B2GP-PLYP-D3(BJ)//ωB97X-D3(BJ) run on gas-phase dissociative ionization e⁻ + TiCl3(NHMe) → TiCl3⁺ + NHMe + 2 e⁻ (remark: not checked against measurements) finished: thermodynamic energy threshold E_thr at 0 K = 12.22 eV
harmonic transition-state theory on optB88-vdW//rev-vdW-DF2 run on elementary step Al(CH3)3Cl* → Al(CH3)2Cl* + CH3* on Al3Sc(111) with mixed Al/Sc termination (remark: the same calculation in rev-vdW-DF2 missed its lab check on barriers) finished: log10 of the backward rate constant in site⁻¹ s⁻¹ at 300 °C and unit coverages = 3.7
r2SCAN+rVV10 run on trisilylamine adsorbed on Ir(111), with a quarter layer of O in fcc hollows (2×2), coverage 0.98 per nm², reacted: split into Si3NH4 (on Ir and O) and 5 × H (on Ir), 5 Si-H bonds opened (remark: not checked against measurements; other products may be lower) finished: energy change on reactive adsorption of the gas-phase molecule (negative if exothermic) = -7.02 eV
RPBE-D3//r2SCAN+rVV10 run on AlMe3 adsorbed on bare tetragonal SrTiO3(001), TiO2-ended, non-dissociative adsorption, θ = 0.83 nm⁻² (remark: not checked against measurements; the real surface's reconstruction is left out; at best metastable, as a reacted form is lower in r2SCAN+rVV10) finished: energy of adsorption from one-half of an isolated hexamethyldialuminum molecule = -1.64 eV
DFT-r2SCAN run on α-quartz SiO2, osmium incorporated on the silicon sublattice, total spin moment of 3 μB in the -1 charge state and 2 μB in the -2 charge state, with a metastable structure in the -2 charge state (remark: this method missed its lab check) finished: (1−/2−) thermodynamic transition level above the valence band edge = 6.50 eV, (1−/2−) thermodynamic transition level below the conduction band edge = 0.11 eV
optB88-vdW//rev-vdW-DF2 run on the reaction AlF* + H* → Al* + HF* on Al/Co-terminated CoAl(110) (remark: the same calculation in rev-vdW-DF2 missed its lab check; the top lies below the separated reactants or products) finished: reaction barrier referenced to the separately adsorbed reactants = 2.71 eV
scalar-relativistic PBE0 run on neutral Ne atom interacting with a second neutral Ne atom in vacuum, lowest state found, E(AB) − E(A) − E(B) (remark: the same calculation in r2SCAN missed its lab check on noble gases' repulsion below 80 eV) finished: interaction energy at a separation of 1.4 Å = 5.967 eV, interaction energy at a separation of 1.5 Å = 3.758 eV, interaction energy at a separation of 1.6 Å = 2.366 eV, interaction energy at a separation of 1.8 Å = 0.933 eV, interaction energy at a separation of 2 Å = 0.361 eV, interaction energy at a separation of 2.2 Å = 0.135 eV
ωB97M-V//ωB97X-D3(BJ) run on gas-phase dissociative ionization e⁻ + CuCp(SMe2) → CuCp⁺ + Me2S + 2 e⁻ (remark: not checked against measurements) finished: thermodynamic energy threshold E_thr at 0 K = 9.06 eV
r2SCAN+rVV10 run on 8-formula-unit cell of α-PbO2-phase TiO2 containing 2 La and 1 Mo in place of Ti atoms, lowest-energy configuration found, zero stress, space group P1 (remark: not checked against measurements; the α-PbO2-type cell is partly reconstructed; the α-PbO2-type cell's phonons weren't tested) finished: shortest unit-cell edge = 4.742 angstrom, intermediate lattice parameter = 5.168 angstrom, longest cell parameter = 5.749 angstrom, V_cell/Z = 35.18 Å³, max. displacement from ideal site = 0.68 angstrom
ωB97M-V//ωB97X-D3(BJ) run on gaseous Ni(O)H⁺, triplet, rearranged, cation of: hydridooxonickel (remark: the singlet is spin-contaminated, so the true gap is probably about twice this) finished: E_el(S = 0) − E_el(S = 1) = 0.50 eV
binary-encounter-Bethe (BEB) theory on Hartree-Fock orbitals with an ωB97M-V threshold run on gaseous SiBr(OMe)3, name: bromotrimethoxysilane (remark: not checked against measurements) finished: total electron ionization cross section at 12 eV = 0.432 Å², total electron ionization cross section at 15 eV = 1.99 Å², total electron ionization cross section at 20 eV = 5.57 Å², total electron ionization cross section at 30 eV = 11.5 Å², total electron ionization cross section at 50 eV = 16.9 Å², total electron ionization cross section at 70 eV = 18.3 Å²
rev-vdW-DF2 run on reaction SiH2(a) → SiH(a) + H(a) on δ-Ni2Si(100), Ni termination, b < a < c axis convention (remark: this method missed its lab check; the surface itself rearranges) finished: barrier height from the adsorbed reactant to the transition state = 0.34 eV